Computed values

[DFT (PBEsol)] CaPd3Si2 (P6/mmm): density = 6.88 g/cm³, states at Fermi level = 0.49 per eV per atom
[r2SCAN meta-GGA] NaHg2InO4 (P-3m1): density = 7.86 g/cm³, energy above competing phases = 230 meV/atom, cohesive energy = 2.88 eV/atom, states at Fermi level = 0.26 per eV per atom